First-principles data

At the MACE-MPA-0 (machine-learned potential) level, LiCrTiO4 (Imma) (+0.8% biaxial strain in the (010) plane) shows an energy relative to the unstrained cell of 0.837 meV/atom and a mean in-plane stress, positive in tension of 1.562 GPa.

According to PET-OMAD-S (machine-learned potential), orthorhombic ScHfMo2Ga2 (Amm2, No. 38) (under uniaxial strain of +1.5% in the [010] direction) has an energy relative to the unstrained cell of 1.879 meV/atom and a uniaxial stress, positive in tension of 2.354 GPa.

According to GGA-PBEsol, Sc4AlN5 (Immm) (+1.6% biaxial strain in the (010) plane) has an energy relative to the unstrained cell of 7.331 meV/atom and a mean in-plane stress, positive in tension of 6.883 GPa.

At the GGA-PBEsol level, tetragonal Cs2BaSnI6 (P4/m, No. 83) (under biaxial strain of +0.5% in the (001) plane) shows an energy relative to the unstrained cell of 0.220 meV/atom and a mean in-plane stress, positive in tension of 0.149 GPa.

At the PET-OMat-S (machine-learned potential) level, orthorhombic KBiHf2O6 (Amm2, No. 38) (under biaxial strain of +1.5% in the (100) plane) shows an energy relative to the unstrained cell of 4.890 meV/atom and a mean in-plane stress, positive in tension of 3.446 GPa.

At the Stillinger-Weber (force field) level, wurtzite zinc sulfide (under uniaxial strain of +1.5% in the [0001] direction) shows an energy relative to the unstrained cell of 0.873 meV/atom and a uniaxial stress, positive in tension of 0.936 GPa.

At the PET-OMat-S (machine-learned potential) level, HfNb3N4 (Imm2) (+1% biaxial strain in the (100) plane) shows an energy relative to the unstrained cell of 4.035 meV/atom and a mean in-plane stress, positive in tension of 5.754 GPa.

At the PET-OMat-S (machine-learned potential) level, rutile iridium oxide (under uniaxial strain of -3% in the [001] direction) shows an energy relative to the unstrained cell of 12.63 meV/atom and a uniaxial stress, positive in tension of -12.36 GPa.

At the optB88-vdW level, cubic ordered In0.25Ga0.75Sb (P-43m, No. 215) (-2.25% biaxial strain parallel to (111), zero out-of-plane strain) (remark: doubtful: it includes the strain energy of another functional's geometry) shows an energy relative to the unstrained cell of 10.80 meV/atom.

At the SevenNet-0+D3(BJ) (machine-learned potential) level, monoclinic GeSi2N4 (Pm, No. 6) (under uniaxial strain of -3% in the [001] direction) shows an energy relative to the unstrained cell of 7.795 meV/atom and a uniaxial stress, positive in tension of -7.341 GPa.

According to SevenNet-0 (machine-learned potential), monoclinic SnWO5 (Pm, No. 6) (under uniaxial strain of -2.4% in the [100] direction) has an energy relative to the unstrained cell of 5.777 meV/atom and a uniaxial stress, positive in tension of -5.551 GPa.

According to DFT-LDA, monoclinic ordered CoGe0.5Si0.5 (P21, No. 4) (strained +0.75% in shear between [010] and [001]) has an energy relative to the unstrained cell of 0.220 meV/atom and a shear stress of 0.863 GPa.